DFT results

Within r2SCAN, C at the asymmetric 52.2° grain boundary (3 -4 0)/(2 -11 10) (Σ75) in fcc Rh (lowest arrangement found, 3.69 solute atoms per nm²) is found to have a d$_{min}$(C-Rh) of 1.95 Å, an average Bader partial charge on solute carbon atoms of -0.53 e and a mean volume of the Voronoi polyhedra centred on solute carbon atoms of 9.8 Å³.